Computed values

Ti3VCN3 in R3m, (11-20) surface, 4.4 Å film; r²SCAN; surface energy: 3.15 J/m²